Simulation summary

Calculations on neutral Te_Cr in AgCrTe₂ (space group R3m, #160) (calculated in a cell of 28 atoms) with r2SCAN yield a net spin magnetic moment per cell of 19 Bohr magnetons and a highest spin moment of any atom of 3.294 Bohr magnetons.
With vdW-DF2, we obtain for a neutral W-on-Hf antisite in HfWO5 (space group Pmma) (28-atom cell) (remark: doubtful: the moment doesn't fit the electron count, so bands are partly filled on this k-mesh) a net spin magnetic moment per cell of 0.909 Bohr magnetons and a highest spin moment of any atom of 0.240 Bohr magnetons.
With SCAN, we obtain for neutral Hᵢ in PbMg₂S₃O₁₂ (space group P6₃/m, #176) (calculated in a cell of 36 atoms) a net spin magnetic moment per cell of 1 Bohr magnetons and a highest spin moment of any atom of 0.377 Bohr magnetons.
With PBEsol, we obtain for Ge_P in BaCd₂P₂ (space group P3̄m1, #164) (1 of 12 replaced) (remark: doubtful) a net spin magnetic moment per cell of 0.298 Bohr magnetons and a highest spin moment of any atom of 0.035 Bohr magnetons.